DFT results

HfSiO4 [I41/amd], interstitial H, charge +1, C1 symmetry by RPBE at r2SCAN's lattice -> bond length H-O (at the defect) 1.008 Å, distance H···O (to the nearest acceptor that the defect's H faces) 1.8 Å
gaseous Ge(OMe)3, name: trimethoxogermanium by PBE0-D3(BJ)//ωB97X-D3(BJ) (remark: not checked against measurements) -> vertical ionization energy 8.18 eV, adiabatic ionization energy 7.12 eV, vertical electron affinity 1.45 eV, adiabatic electron affinity 2.44 eV, anion vertical detachment energy 3.16 eV
Al2Ca [Fd-3m, cubic], Ca self-interstitial, in an interstitial hole (non-split), lowest formation energy among the sites found by RPBE + dilute-defect thermodynamics (remark: not checked against measurements) -> effective (Arrhenius) formation energy at 300 °C (stoichiometric crystal) 4.88 eV, effective (Arrhenius) formation energy at 300 °C (0.2 at.% excess Al) 5.67 eV, effective (Arrhenius) formation energy at 300 °C (0.2 at.% excess Ca) 3.75 eV
Ti2CN [I4_1/amd, tetragonal], Mo diffusion via vacancies, ordered compound, not a random alloy, X_Ti–V_Ti pair (X = migrating atom) by r2SCAN (remark: this method missed its lab check) -> activation energy of diffusion at a fixed vacancy concentration 4.29 eV
amorphous InGaZnO4 of low density (5.53 g/cm³), O atom (neighbours In at 2.15 Å (which has 6 O), In at 2.22 Å (6 O), Zn at 2.26 Å (3 O), In at 2.45 Å (5 O), In at 2.46 Å (6 O); 2.69 Å from the defect) at an O vacancy holding one H (charge 0; as H on metal; the missing O was bonded to 1 In and 2 Zn; nearest metals Zn at 1.3 Å, Zn at 2.1 Å, In at 2.1 Å, Ga at 3.1 Å and Zn at 3.7 Å) by r2SCAN (remark: not checked against measurements; a learned potential made the glass; it may ionize in a larger cell; this form is never the stable one in HSE06) -> isotropic ¹⁷O hyperfine coupling -144 MHz, principal ¹⁷O hyperfine value (smallest in size) -128 MHz, principal ¹⁷O hyperfine value (middle in size) -129 MHz, principal ¹⁷O hyperfine value (largest in size) -174 MHz
O2 adsorbed on Rh(111) precovered with 6.0 CO per nm², 1.01 nm² cell by rev-vdW-DF2 -> net Bader charge on the adsorbate -0.67 e, work function change on adsorption -0.03 eV, highest harmonic wavenumber of the adsorbate 725 cm-1
amorphous In-Ga-Zn oxide (In:Ga:Zn = 4:2:3), O atom (bonded to 3 In and 1 Ga at 1.99 to 2.21 Å), defect-free, quenched sample 4 by LAK on r2SCAN geometries (remark: such values missed their lab check; a learned potential made the glass) -> quadrupole coupling C_Q of ¹⁷O 1.94 MHz
Au(111) with a terrace Br coverage of 0.9 nm⁻², etch step *Au + *Br → AuBr(g) (the Au is an adatom, and takes Br from the terrace), 1.16 nm² surface cell by RPBE//r2SCAN+rVV10 (remark: not checked against measurements; another form of the site takes a further ligand with no barrier) -> reaction energy (to the separated products) 0.88 eV, reaction energy (to the adsorbed products, before desorption) -0.32 eV
Ti5Si3 [P6_3/mcm, hexagonal], Ru atom occupying a Ti lattice site, lowest-energy inequivalent site, rich limits bounded by the elemental phases or spontaneous vacancy formation, competing compounds not considered by r2SCAN (remark: not checked against measurements) -> solution energy (Ti-rich, Ru from bulk Ru) -0.07 eV, solution energy (Si-rich, Ru from bulk Ru) -1.37 eV
Se on Sn's site in free-standing monolayer 1T-SnSe2 by rev-vdW-DF2 (remark: not checked against measurements) -> formation energy when neutral (from solid Se and α-Sn) 1.47 eV, formation energy when neutral (Sn-rich) 1.88 eV, formation energy when neutral (Se-rich) 0.66 eV
substitutional Br at a site 4.6 Å below the Mo(100) surface by r2SCAN+rVV10 on rescaled rev-vdW-DF2 geometries (remark: the same calculation in rev-vdW-DF2 missed its lab check on pure metals) -> substitution energy (Br taken from gaseous HBr minus ½ H2, Mo returned to solid Mo) 4.43 eV
free pair of neutral oxygen and molybdenum atoms, lowest electronic state found, unrestricted calculation by scalar-relativistic r2SCAN -> expectation value of S² (0.15 Å apart) 2.00, expectation value of S² (0.2 Å apart) 0.00, expectation value of S² (0.25 Å apart) 0.00, expectation value of S² (0.3 Å apart) 0.00, expectation value of S² (0.35 Å apart) 0.00, expectation value of S² (0.4 Å apart) 0.00
amorphous gallium zinc oxide with an atomic Ga:Zn ratio of 2:1, O atom (bonded to 2 Ga and 1 Zn; 2.97 Å from the defect) at an O vacancy holding one H (charge +1; as H on metal; the missing O was bonded to 3 Ga; nearest metals Ga at 1.8 Å, Ga at 2.0 Å, Ga at 2.3 Å, Zn at 3.2 Å and Ga at 3.3 Å) by r2SCAN (remark: such values missed their lab check; a learned potential made the glass) -> quadrupole coupling C_Q of ¹⁷O 5.92 MHz, field-gradient asymmetry η 0.55
free pair of neutral aluminum and rubidium atoms, lowest-energy electronic solution found, head-on encounter, energy as ECM by scalar-relativistic LDA (remark: not checked against measurements) -> distance of closest approach (at 1 eV) 2.268 Å, distance of closest approach (at 3 eV) 2.000 Å, distance of closest approach (at 10 eV) 1.647 Å, distance of closest approach (at 30 eV) 1.338 Å, distance of closest approach (at 100 eV) 1.007 Å, distance of closest approach (at 300 eV) 0.726 Å
a free-standing (112) film of 8 cation layers cut from tetragonal (P42/nmc) Hf0.5Zr0.5O2, indexed on a 3.6 × 3.6 × 5.2 Å cell, Hf and Zr in alternate planes, with 2 H2O taken up on each face per 37 Å² cell by r2SCAN+rVV10 (remark: not checked against measurements; it may have no barrier to the lower form; only metastable) -> mean bond length in cation layer 1 (counted from the surface, mean of both faces) 2.118 Å, mean bond length in cation layer 2 (counted from the surface, mean of both faces) 2.118 Å, mean bond length in cation layer 3 (counted from the surface, mean of both faces) 2.184 Å, mean bond length in cation layer 4 (counted from the surface, mean of both faces) 2.147 Å
amorphous SiO2 with 4.1 OH/nm², reaction [C2H3O2]* + MoF6 → F* + [C2H3O2]MoF5 at a full inhibitor layer of acetic acid (bound by AcOH + OH* → C2H3O2* + H2O; 3.4 per nm²), less one molecule per cell,, 1.45 nm² supercell by rev-vdW-DF2//r2SCAN+rVV10 (remark: not checked against measurements; from a constrained structure, not a true saddle; one patch of a glass that a learned potential made; the slab has a lower form) -> transition-state energy (relative to the separated reactants) 0.69 eV, activation barrier (from the adsorbed state) 0.77 eV